Computed values

At the PET-OMAD-S (machine-learned potential) level, ordered Ti2Si0.5Sn0.5 in #12 shows a B0 of 125 GPa.

According to HSE, Ba2SrZn3O6 in #5 has a B0 of 93 GPa.

According to MACE-MPA-0 (machine-learned potential), HfNb5C3N3 in #156 has a B0 of 327 GPa.

According to GFN1-xTB (tight binding), ordered In0.6Al0.4P in #119 has a B0 of 70 GPa.

According to PET-MAD-S 1.6 (machine-learned potential), SrHfIr2Al in #119 has a B0 of 112 GPa.

According to PET-MAD-S 1.6 (machine-learned potential), MgZrIrIn in #216 has a B0 of 128 GPa.

According to LDA, IrIn2 in #225 has a B0 of 133 GPa.

At the GGA-PBEsol level, ordered Sr0.5Ca0.5AgZnSi2 in #21 shows a B0 of 82 GPa.

According to PET-OMat-S (machine-learned potential), Sc4RuCo in #97 has a B0 of 86 GPa.

At the rVV10 level, VAsO5 in P4/nmm shows a B0 of 67 GPa.

At the PET-OMAD-S (machine-learned potential) level, HfS2 in #227 shows a B0 of 45 GPa. In experiments on HfS2 (P-3m1), the bulk modulus is 31.9 GPa.

At the PET-MAD-S 1.6 (machine-learned potential) level, WP4 in C2/c shows a B0 of 140 GPa.